Simulation summary

When the EI fragmentation SI + e⁻ → I⁺ + S + 2e⁻ in the gas phase is calculated with CCSD(T)//ωB97X-D3(BJ) (remark: not checked against measurements), the thermochemical threshold Eth(0 K) is 12.35 eV. When the gas-phase dissociative ionization e⁻ + InMe2(NEt2) → InMe2⁺ + NEt2 + 2 e⁻ is calculated with PBE0-D3(BJ)//ωB97X-D3(BJ) (remark: not checked against measurements), the thermochemical threshold Eth(0 K) is 8.30 eV.